[DFT-HSE06] As6Be4NSbSi4 (P1): ΔE_mix vs. C2 Be2Si2NAs3 and C2 Be2Si2SbAs3 = 76.29 meV/atom